Computed values

Compound & Case & Functional & Remark & Onset of the O K-edge absorption (where the cross-section reaches 0.25 Mb) [eV] & Centroid of the O K-edge absorption (over 528 to 548 eV) [eV] & Peak energy of the O K-edge absorption (1st of 4 peaks) [eV] & Peak energy of the O K-edge absorption (2nd of 4 peaks) [eV] & Peak energy of the O K-edge absorption (3rd of 4 peaks) [eV] & Peak energy of the O K-edge absorption (4th of 4 peaks) [eV] \\
\hline
amorphous indium gallium oxide with an atomic In:Ga ratio of 1:5 & O atom (neighbours Ga at 1.83 Å (which has 4 O), Ga at 1.86 Å (4 O), In at 2.15 Å (6 O)), defect-free, quenched sample 6, 1 eV broadening, energy scale calibrated to ZnO's measured peak & LAK with a full core hole on r2SCAN geometries & such values missed their lab check; a learned potential made the glass & 532.75 & 538.73 & 534.6 & 537.1 & 540.6 & 547.3 \\